- FeMgRb2H6 (P-3m1, trigonal): r2SCAN mean atomic volume 15 A^3/atom
- InAg2Y5 (I4/mcm, tetragonal), Mg at the In position (Mg_In), 1 in every 4 substituted: r2SCAN a 8.077 Å, unit-cell edge length c 13.46 Å, doped-site bond distance d_avg, averaged over the 10 nearest neighbours 3.417 Å, change in cell volume per atom 0.689 %
- (10-10) AuNi2PtSc4 surface (R-3m, rhombohedral), 6.6 Å thick layer: PBEsol workfunction 3.5 eV
- Sn2RuLa6 (P-62m, hexagonal): PBEsol mean atomic volume 30 A^3/atom
- InZnNiTi (F-43m, cubic), neutral Ti on the Ni site (Ti_Ni), 32-atom supercell, referenced to the pure elements: PBEsol formation energy 1.0 eV
- (11-20) Ni4Pd3 surface (R3m, rhombohedral), 6.6 Å thick layer: PBEsol surface formation energy 2.1 J/m^2
- (111) RuCa2H6 surface (Fm-3m, cubic), 12.3 Å thick layer: GW (G0W0 from r2SCAN) calculated VBM–CBM gap 4.1 eV
- Ni2Rh4Ti2B (I4/mmm, tetragonal): PBEsol wavenumber of the lowest-lying optical phonon at the Brillouin zone centre (negative if imaginary) 80.33 cm-1